First-principles data

r2SCAN meta-GGA gives Ba2YAsO6 (space group Fm-3m) a density of 6.45 g/cm³, a formation energy ΔEcp relative to the most competing phases of 54 meV per atom and an energy of cohesion of 5.65 eV per atom.